Crystal  System  Functional  Remark  Result
unsupported 3-cation-layer ZrO2 (-101) slab cleaved from the monoclinic P21/c phase  bare  r²SCAN+rVV10  not checked against measurements; the film left that phase as it relaxed, and what it became depends on the search  surface excess energy per unit area relative to the parent crystal, averaged over both sides 1.495 J m⁻²; total energy relative to the bulk m-phase (P21/c) 1100.2 meV per cation; absolute difference in E_vac between the top and bottom surfaces 0.00 eV
unsupported (011) nanosheet comprising 8 cationic layers of orthorhombic Pca21-HfO2  polar axis c, with 3 HF taken up on each face per 37 Å² cell  PBEsol on r²SCAN+rVV10 geometries  not checked against measurements; includes the effect of the field from its faces' net charge  surface excess energy per unit area relative to the parent crystal and gaseous HF at 0 K, averaged over both sides -0.700 J m⁻²; E_rel w.r.t. monoclinic P21/c bulk and HF(g) at 0 K -142.9 meV per cation
isolated slab with 8 metal-atom layers built from bulk P42/nmc Hf0.5Zr0.5O2 in the (112) orientation  indexed on a 3.6 × 3.6 × 5.2 Å cell, Hf and Zr in alternate planes, 1×2 cell, bare  LDA on r²SCAN+rVV10 geometries  not checked against measurements; the film left that phase as it relaxed, and what it became depends on the search  surface excess energy per unit area relative to the parent crystal, averaged over both sides 1.636 J m⁻²; total energy relative to the bulk m-phase (P21/c) 552.6 meV per cation; absolute difference in E_vac between the top and bottom surfaces 0.00 eV